Simulation summary

compound; symmetry; system; functional; calculated Eg [eV]; measured
Pt3STe5; R3; -; HSE06+D3(BJ); 0.00; -
LaAg3Si2; Cmmm; -; HISS+SOC; 0.00; -
Tl3AsO4; P63; -; r²SCAN; 2.88; -
Al2Te3; Cc; at 0.5 GPa; TPSSh; 2.16; Al2Te3 (phase not stated) at ambient pressure: band gap = 2.5 eV
AuCu5; P-62m; -; HISS+SOC; 0.00; -
PbSnSSe; P2/m; -; HSE06; 0.15; -
ScPtPdIn; Imm2; -; WC; 0.00; -
MoN; P63/mmc; +1.5% uniaxial strain along [0001], other dimensions held; HSE12; 0.00; unstrained MoN (hexagonal, ordered, P63mc): band gap = 0 eV (a metal, no gap)
K2NbF4; I4/mmm; -; PBEsol; 0.00; -
K2CdZrO4; I-4; -; DD-r2SCANH; 5.80; -
In2NAs; R3m; on the lattice of In2NP; vdW-DF-C09; 0.00; -
Na2YLiI5Br; P1; -; HSE06; 4.41; -
ZnWO4; P2/c; -1% uniaxial strain along [010]; r2SCAN+SOC; 3.30; -
Na2TlPSe4; I-42m; -; DD-r2SCANH; 3.25; -
Ru2PdSi2; P4/mbm; -; LDA; 0.00; -
AgCuGa2O4; P-6m2; -1.2% biaxial strain in the (0001) plane; HSE06; 1.72; -
BiO2; C2/c; +2% uniaxial strain along [001]; HSE06; 2.22; unstrained BiO2 (monoclinic, C2/c): optical gap = 2.0 eV (powder, UV-Vis diffuse reflectance)
ScAsO3; R3m; -; DD-RSH-CAM; 6.98; -
Ba2HfO4; I4/mmm; -; GW (G0W0@PBEsol); 4.68; -
LuTi2Al4; I4/mmm; -; WC; 0.00; -
gamma''-NbNi3; I4/mmm; -; HSE06; 0.00; -
AlTe; R3m; -; rev-vdW-DF2; 0.81; -
HfS2; R-3m; at 1.5 GPa; DD-r2SCANH; 1.71; HfS2 (P-3m1) at ambient pressure: band gap = 1.96 eV (indirect)
ordered Zn0.4Cd0.6S0.2Se0.8; Imm2; -; DSH; 2.39; -